Calculated properties

Crystal, Space group, System, Theory, Remark, Result
Ir, Fm-3m, "(5 5 -1) surface, unreconstructed, vicinal to (110)", PBEsol, not checked against measurements, work function φ 5.12 eV
H-terminated Ge(001)-(2×1), -, "reaction SnH4(g) + H* → SnH3* + H2(g) (exchange with a surface group; the two bonds swap partners) at a surface Sn atom next to Ge, 2.56 nm² surface cell", ωB97M-V//r2SCAN+rVV10 with a CCSD(T) cluster correction, not checked against measurements, "activation energy with respect to the adsorbed reactant 1.65 eV; ΔE‡ measured from the infinitely separated reactants 1.34 eV; ΔE‡_rev (adsorbed products) 2.24 eV; overall barrier height, largest energy difference between any state and a later, higher one, counting desorption 1.65 eV"
unsupported 6-cation-layer HfO2 (010) slab cleaved from the antipolar Pbca phase, -, "Miller indices referred to a 10.0 × 5.2 × 5.0 Å cell, 2 HF adsorbed per 50 Å² surface cell on each side", r2SCAN+rVV10, not checked against measurements, mean cation–OH bond distance for 2-fold coordinated OH at the surface 2.17 Å; average net charge from Bader analysis of surface OH attached to 2 metal centers -0.65 e
one S atom on suspended h-BN monolayer with 6 O atoms substituted at the rim of a four-atom vacancy made of one N and its three neighbours, -, -, RPBE-D3(0) on r2SCAN+rVV10 geometries, barely checked against measurements, "E_ads at the preferred site (vs. isolated atom, > 0 if bound) 0.20 eV; ΔE_trap at the deepest site (relative to a pristine-sheet adatom, negative if trapped) 0.53 eV"
amorphous SnO2, -, "reaction Sn-O + H2 → Sn-H + H-O of one molecule with one Sn-O bond, at one 1.93 Å bond picked for a low transition state and for a low product, with the attacked Sn bonded to 5 O, and the leaving O to 2 Sn at an angle of 128° to the bond", rev-vdW-DF2 on r2SCAN+rVV10 geometries, "barely checked against measurements; a learned potential made the glass; probably about 0.2 eV too low, to judge by coupled cluster on molecules; the search is unsure in glasses with a metal; reducing the cations instead may be far more favourable; the attacked bond doesn't fully break", TS energy (relative to the isolated molecule and bare glass) 0.66 eV; Ea (from the molecule's lowest state next to the bond) 0.16 eV
hexagonal Ti, P6_3/mmc, "interstitial chlorine (Cl_i) diffusion, top of the in-plane migration barrier, (001) plane, 6-fold Ti-coordinated Cl, host Ti off-lattice", r2SCAN, -, q_Bader(Cl) -1.36 e; QTAIM atomic basin volume of Cl 17.9 Å3
a single S adatom on monolayer 1T-PtS2, -, -, r2SCAN+rVV10, not checked against measurements, "E_ads (vs. isolated atom, negative = bound) -2.371 eV"
initially clean Ag(111) after adsorption of 1.2 H atoms per nm², -, "reaction 1/2 H2(g) → H(surface), 0.86 nm² surface cell", r2SCAN+rVV10, this method missed its lab check, "integral reaction energy at this coverage, averaged from zero coverage 0.09 eV"
Si-Si bond scission by HF2⁻(aq) at the SiH2-SiH2 unit of cyclo-SiH2(SiH2)5 (a molecular model of a-Si), -, "plus 3 explicit H2O, etchant conc. 1 M, proceeding associatively", LC-ωPBE-D3(BJ)/SMD//B3LYP-D4, this method missed its lab check; the change with temperature is unreliable, log10(k_Eyring/s⁻¹) per bond at 80 °C with 1 mol/L etchant -6.3
cubic ordered Ga0.875Al0.125As, F-43m, "Au_Al, ordered phase of the alloy", HSE06, may be too deep, "0–0 transition energy for hole capture starting from charge state -2 0.88 eV; E_rel (h⁺ capture at q = -2) 0.11 eV; average vibrational quantum for hole capture by a center of charge -2 24 meV; S (Huang–Rhys, lower bound) for h⁺ capture at q = -2 4.8; classical barrier ΔEb for non-radiative hole capture in the -2 charge state 1.29 eV; peak photon energy emitted if hole capture by the -2 charge state is radiative 0.77 eV"
reaction Ru(CH3)Cp(CO)2* → Ru(CH2)Cp(CO)2* + H* on Ru(0001) precovered with 10.1 O per nm², -, surface cell area 1.59 nm², RPBE//rev-vdW-DF2, any barrier to entering the layer is left out, "transition-state level on the energy profile, with the gas-phase reactant as zero 1.90 eV"
alpha-quartz SiO2, P3_221, "Ir_Si, charge -2, spin 1/2, about C1 symmetry, nucleus: O with 1 Si at 1.58 Å and 1 Ir at 2.03 Å, 2.03 Å from the atom with the most spin", PBEsol on HSE06 geometries, -, isotropic part of the ¹⁷O hyperfine tensor -0.85 MHz; uniaxial hyperfine constant b of the oxygen-17 nucleus (A∥ = a + 2b) -5.52 MHz; net spin within the atom's Voronoi cell 0.040 electrons
a-In–Ga–Zn–O with cation ratio In:Ga:Zn = 2:1:3, -, "O atom (bonded to 2 In and 1 Ga; 3.54 Å from the defect) at an O vacancy (charge 0; the missing O was bonded to 3 In and 1 Zn; nearest metals In at 1.7 Å, Zn at 1.9 Å, In at 2.5 Å, In at 2.6 Å and In at 3.2 Å)", r2SCAN, not checked against measurements; a learned potential made the glass; includes a lasting rearrangement of the glass; with the core hole its sign may differ, initial-state O 1s core-level binding energy shift relative to the O average in the defect-free film 0.32 eV; initial-state O 1s core-level binding energy shift relative to the same atom in the defect-free structure 0.25 eV
low-density a-InGaZnO4 (ρ = 5.53 g/cm³), -, "O atom (of a hydroxyl; neighbours Ga at 2.01 Å (which has 5 O), Zn at 2.02 Å (5 O), Ga at 2.21 Å (5 O); H at 0.976 Å; 0.98 Å from the defect) at two interstitial H from a split H2 (charge 0; as one H on metal and a hydroxyl; the metals nearest to either H are Zn at 1.6 Å, Ga at 2.4 Å, Zn at 2.5 Å, Ga at 2.6 Å and Zn at 2.7 Å)", r2SCAN, not checked against measurements; a learned potential made the glass; with the core hole its sign may differ, initial-state O 1s core-level binding energy shift relative to the O average in the defect-free film 0.84 eV; initial-state O 1s core-level binding energy shift relative to the same atom in the defect-free structure 1.61 eV
diamond cubic Si, Fd-3m, "Pt on Si's site next to interstitial O, net spin 1 μB at charge +1 and 0 μB at charge 0", HSE06, -, mass-weighted lattice relaxation ΔQ between the +1 and 0 charge states 1.73 amu^½ Å; maximum atomic displacement between charge states +1 and 0 0.10 Å
"HCOOH* → HCOO* + H* on Rh(111) with 2.5 nm⁻² of preadsorbed N,N'-dimethylacetamidinate", -, "1.57 nm² cell, Me-amd: N,N'-dimethylacetamidinate", harmonic transition-state theory on optB88-vdW//rev-vdW-DF2, the same calculation in rev-vdW-DF2 missed its lab check on clean surfaces' barriers, "log10 of the forward rate constant in s⁻¹ at 200 °C 9.0; log10 of the forward rate constant in s⁻¹ at 300 °C 9.5; log10 of the forward rate constant in s⁻¹ at 400 °C 9.9; log10 of the reverse rate coefficient in s⁻¹ per surface site at 300 °C, for unit coverages of the reacting species 5.7"
diamond (C), -, "S_C–B_C pair, charge 0, spin 1/2, about Cs symmetry, nucleus: S with 3 C at 1.70 to 1.76 Å and 1 B at 1.72 Å, part of the defect and with the most spin", DD-PBE0 on HSE06 geometries, "the sign means little, as η is near 1", quadrupole coupling constant (QCC) eQV_zz/h for sulfur-33 16.6 MHz
Al2SiO5 in non-crystalline form, -, "one H2O molecule, at one cell's bottleneck, in a ring of 5 Al, 3 Si and 8 O atoms, centred 1.45 Å from the nearest atom of the undisturbed glass, closest contact H to O 1.65 Å", r2SCAN+rVV10, "not checked against measurements; a learned potential made the glass; bonds of the glass change; for the intact gas, which may also react with the glass; one of the path's saddles is unconfirmed, so the barrier may be too low; a lower path may be missing", "activation energy of permeability (peak of the lowest-barrier path across the glass, gas-phase reference) 0.81 eV; Ea for diffusion (highest transition state on the easiest route through the glass vs. the most stable site) 2.07 eV; ΔZPE (permeation barrier) 0.12 eV"
a 5-layer stack of BN in Ab Ba Ab Ba Ab stacking, -, "sites lettered from the bottom, anions in capitals", optB86b-vdW, not checked against measurements; this method probably binds layers somewhat too strongly, interlayer binding energy per interface 25.38 meV/Å²
rock salt PbSe, -, "S_Se, using elemental reference phases for the atomic chemical potentials", r2SCAN+rVV10 with HSE06 band edges, not checked against measurements, formation energy ΔEf with the Fermi level at the center of the bandgap 0.03 eV; favoured charge state with the Fermi energy at the middle of the band gap 0.00 e
a-GaZnO (Ga:Zn = 1:1), -, "H atom (neighbours Zn at 1.64 Å (which has 3 O), Zn at 1.66 Å (3 O); nearest O at 2.47 and 2.57 Å) at an O vacancy with one H 4.0 Å away (charge -1; as H on metal; the missing O was bonded to 2 Ga and 2 Zn; the metals nearest to the vacant site are Ga at 1.3 Å, Zn at 1.8 Å, Zn at 2.1 Å, Zn at 3.2 Å and Zn at 3.4 Å)", LAK on r2SCAN geometries, "such values missed their lab check, which had only other elements; a learned potential made the glass; metals trap two of the electrons", electric quadrupole coupling constant C_Q of the ²H nucleus 0.074 MHz; quadrupole asymmetry parameter η 0.37
pristine β-Si3N4(10-10), -, "surface N atom (bonded to 4 Si; 1.9 Å below the adsorbate-free surface's top heavy atom; one of 2 alike) beside reacted InMe3 (split into CH3In (on N) and 2 × CH3 (on Si)), adsorbed at an areal density of 0.76/nm²", r2SCAN ΔSCF on r2SCAN+rVV10 geometries, "its lab check passed, but had no case like this; other products may be lower", "BE(N 1s) relative to E_vac of the surface prior to adsorption (single-line experimental calibration) 403.88 eV; N 1s binding energy shift relative to the substrate peak 0.37 eV; N 1s core-level shift excluding final-state screening, relative to the same line of the substrate 0.81 eV; N 1s XPS shift due to final-state effects, measured from the substrate's own peak -0.44 eV"
second saddle point on the aqueous NH2O⁻ cleavage path of the Si-Si bond of SiH(SiH3)(OH)-SiH3 (cluster model of silicon), -, "3 further explicit waters, etchant at 1 mol/L, associative path; at this point: Si-Si breaks", ωB97M-V/SMD//B3LYP-D4, -, Si-Si Wiberg bond order (bond to the leaving group) 0.17; IAO partial charge of the central Si 1.16 e; IAO atomic charge on the departing Si atom -0.27 e
the aqueous cleavage of the Si-O bond of Si(OH)3-OB(OH)3⁻ (a cluster model of borosilicate glass) by HO2⁻ (keeping its O-O bond), -, "3 further explicit waters, etchant at 1 mol/L, associative path", ωB97M-V/SMD//B3LYP-D4, this method missed its lab check; continuum solvation is poor at so high a charge, "gas-phase electronic energy component of the Gibbs free energy of activation at 25 °C 201.9 kJ/mol; solvation part of ΔG_act (continuum model, T = 25 °C) -207.7 kJ/mol; contribution of the zero-point energy change to the free energy of activation at 25 °C 8.5 kJ/mol; thermal enthalpy correction to ΔG‡ (excluding ZPE) at 25 °C -5.5 kJ/mol; activation entropy term −TΔS‡ at 25 °C 66.0 kJ/mol"
reaction Al(N(CH3)2)3I* → Al(N(CH3)2)3* + I* on Al/Cu-terminated θ-CuAl2(101), -, -, optB88-vdW//rev-vdW-DF2, this method puts whole depositions too far uphill, energy of reaction with all species adsorbed separately -0.36 eV
a Si dangling bond (backed by three N) near the interface of Si3N4 on the polar faces of Al0.25Ga0.75N, -, "5.1 Å into the amorphous Si3N4 from interface 2, the N face, (000-1), of Al0.25Ga0.75N against Si3N4, total charge 0, reaction: among the atoms of Si-H + NH3, a step that breaks Si-H, Si-H and N-H and forms Si-H, Si-H and H-N", r2SCAN, one path at one site in one model; a more direct path may be much lower; not checked against measurements, forward activation energy 1.86 eV; reverse activation energy 1.86 eV
reaction AlH(CH3)2* → Al(CH3)2* + H* on Al-terminated γ-TiAl(110) precovered with 3.7 CH3CH(CH3)O per nm², -, surface cell area 1.37 nm², optB88-vdW//rev-vdW-DF2, "the same calculation in rev-vdW-DF2 missed its lab check on clean surfaces' barriers; the layer rearranges into a higher form than its reference, and a lower one may exist; the search may have missed a lower arrangement of the layer; the barrier may be far too high, as the top wasn't joined to the reactant; no saddle, as the path falls straight to the products; further bonds break past the saddle", peak energy of the proposed pathway relative to the adsorbed products at infinite separation 1.54 eV
"ZrO2(-111) (monoclinic, clean surface)", -, "O atom (bonded to C; 5.3 Å above the adsorbate-free surface's top heavy atom) of intact adsorbed W(CO)6, adsorbed at an areal density of 0.75/nm²", r2SCAN ΔSCF on r2SCAN+rVV10 geometries, "its lab check passed, but had no case like this", "BE(O 1s) relative to E_vac of the surface prior to adsorption (single-line experimental calibration) 537.75 eV; O 1s binding energy shift relative to the substrate peak 2.60 eV; O 1s core-level shift excluding final-state screening, relative to the same line of the substrate 1.84 eV; O 1s XPS shift due to final-state effects, measured from the substrate's own peak 0.76 eV"
zinc-blende AlAs, F-43m, "Al on As's site, net spin 2 μB at charge +2 and 3 μB at charge +1", DD-r2SCAN, one charge is never the lowest (negative U); such values missed their lab check, vertical emission energy for radiative electron capture at charge state +2 1.42 eV; vertical photoionisation energy for hole release from charge state +2 0.93 eV
aqueous cleavage of the Si-O bond of Si(OH)2-O in the ring Si(OH)2O(SiH2O)4 (a cluster model of SiO2) by HF with HCl, -, "microsolvated by 3 additional H2O, c(preassociated etchant) = 1 mol/L, associative path", ωB97M-V/SMD//B3LYP-D4, this method missed its lab check, "relative electronic energy of the pre-reactive complex (separated reactants set to zero) -53.6 kJ/mol; TS1 electronic energy relative to infinitely separated reactants (Si-F bond forming, H transferring) -20.8 kJ/mol; electronic energy of adduct IM1 with respect to the separated reactants -40.7 kJ/mol; second-step (H transfer) transition-state electronic energy relative to the reactants at infinite separation -35.9 kJ/mol; electronic energy change on forming the second intermediate (an adduct) from the isolated reactants -41.7 kJ/mol; electronic energy ΔE of the third TS (rupture of the Si–O bond) measured from the isolated reactants -36.6 kJ/mol"
layered hexagonal (held flat) GaN with Li on 8.33% of the cation sites and P on 8.33% of the cation sites, -, "stress-free, one quasi-random Ga40Li4P4N48 cell", HSE06 on r2SCAN+rVV10 geometries, this method missed its lab check, calculated bandgap (counting any defect levels) 2.27 eV
ZrN, Fm-3m, Pd on N's site, optB86b-vdW on r2SCAN geometries, not checked against measurements, "Pd impurity formation energy, referenced to bulk Pd and N2 6.03 eV"